When a neutral germanium antisite on the copper site (12-fold site) in Cu<sub>4</sub>Ti<sub>3</sub>Ge<sub>2</sub> (P31m, #157) (27-atom supercell) is calculated with HISS, the density of states within about 0.4 eV of the Fermi level is 0.368 states/eV per atom. We ran PBEsol on Ga<sub>19</sub>Al<sub>2</sub>Cu<sub>3</sub>Ba<sub>6</sub> (P1, #1) (two solute atoms near each other) (remark: doubtful) and found that its density of states within about 0.4 eV of the Fermi level is 0.351 states/eV per atom. When a neutral niobium vacancy in Co<sub>3</sub>IrNb<sub>2</sub> (P6<sub>3</sub>/mmc, #194) (36-atom supercell) is calculated with OFR2 (remark: doubtful: the cells may be in different spin or electronic states, so their differences needn't come from the stated change), the density of states within about 0.4 eV of the Fermi level is 1.290 states/eV per atom and the net spin moment of the cell is 9.248 μB. We ran HISS on vanadium substituting for chromium in GaCr<sub>4</sub> (I4/m, #87) (x_V = 8.33%) (remark: doubtful: the average over energy may be far from the value at the Fermi level itself, and can even change the other way) and found that its density of states within about 0.4 eV of the Fermi level is 0.368 states/eV per atom. When a neutral tin antisite on the bismuth site in BiSnAg<sub>2</sub>Au<sub>2</sub> (I4mm, #107) (30-atom supercell) is calculated with SG4, the density of states within about 0.4 eV of the Fermi level is 0.347 states/eV per atom. We ran TASK on In substituting for Ga in BaMnGa2Ge (P2/m) (1 in 12) and found that its density of states within about 0.4 eV of the Fermi level is 0.361 states/eV per atom. When titanium substituting for barium in CuBa<sub>2</sub>O<sub>3</sub> (Immm, #71) (substituted fraction x = 1/10) is calculated with AM05, the density of states within about 0.4 eV of the Fermi level is 0.280 states/eV per atom, the net spin moment of the cell is 0.022 μB and the largest spin moment on one atom is 0.004 μB. We ran optB88-vdW on a neutral N interstitial in Ir5RhAl6 (Cmmm) (36-atom cell) and found that its density of states within about 0.4 eV of the Fermi level is 0.277 states/eV per atom. When a neutral silver antisite on the lanthanum site (14-fold site) in AgLa<sub>6</sub>Mg<sub>5</sub> (Cmmm, #65) (36-atom supercell) is calculated with r2SCAN+SOC, the density of states within about 0.4 eV of the Fermi level is 0.995 states/eV per atom. We ran LDA on La3BiO (R-3m) and found that its density of states within about 0.4 eV of the Fermi level is 0.995 states/eV per atom. We ran PBEsol on a neutral iron vacancy (next to 6 Fe, 5 Mn and 3 Ni) in NiFe<sub>3</sub>Mn<sub>3</sub> (R3m, #160) (28-atom supercell) (remark: doubtful) and found that its density of states within about 0.4 eV of the Fermi level is 1.258 states/eV per atom, its spin polarisation near the Fermi level is 10.36 %, its net spin moment of the cell is 36.13 μB and its largest spin moment on one atom is 2.465 μB. When a neutral Sc-on-Hf antisite in ScHfPtPd (F-43m) (32-atom cell) is calculated with HSE06, the density of states within about 0.4 eV of the Fermi level is 0.554 states/eV per atom. When Pb2HgSnSe4 (P2/m) is calculated with LDA, the density of states within about 0.4 eV of the Fermi level is 0.238 states/eV per atom. When TaMoS<sub>4</sub> (P-6m2, #187) is calculated with LDA, the density of states within about 0.4 eV of the Fermi level is 0.349 states/eV per atom. We ran PBEsol on a neutral Ta vacancy in Ta2PdC (R-3m) (28-atom cell) and found that its density of states within about 0.4 eV of the Fermi level is 0.524 states/eV per atom. We ran optB88-vdW on PtIrTe<sub>6</sub> (R-3, #148) and found that its density of states within about 0.4 eV of the Fermi level is 0.416 states/eV per atom. We ran r2SCAN on B substituting for N (site 3 of 3) in Hf3ZrN3 (R3m) (1 in 12) and found that its density of states within about 0.4 eV of the Fermi level is 0.427 states/eV per atom. We ran r2SCAN on ZrIr7 (Fm-3m) and found that its density of states within about 0.4 eV of the Fermi level is 0.692 states/eV per atom. When Au3In4Sn2 (I-4m2) is calculated with PBEsol (remark: doubtful), the density of states within about 0.4 eV of the Fermi level is 0.371 states/eV per atom. When Mg<sub>3</sub>Y<sub>2</sub>Si<sub>2</sub> (P-1, #2) is calculated with HSE06, the density of states within about 0.4 eV of the Fermi level is 0.391 states/eV per atom. When Ni<sub>3</sub>Co<sub>13</sub> (Amm2, #38) is calculated with PBEsol, the density of states within about 0.4 eV of the Fermi level is 0.957 states/eV per atom, the spin polarisation near the Fermi level is -55.79 % and the largest spin moment on one atom is 1.666 μB. We ran HSE06 on Cd substituting for Si in Y5Si3 (P63/mcm) (1 in 18) and found that its density of states within about 0.4 eV of the Fermi level is 0.472 states/eV per atom. We ran LDA on lead substituting for indium in InAu<sub>5</sub> (R32, #155) (substituted fraction x = 1/4) (remark: doubtful) and found that its density of states within about 0.4 eV of the Fermi level is 0.340 states/eV per atom. We ran HSE06 on a neutral Pt vacancy (site 4 of 4) in Ca2HfPt7P3 (I-4m2) (26-atom cell) and found that its density of states within about 0.4 eV of the Fermi level is 0.248 states/eV per atom.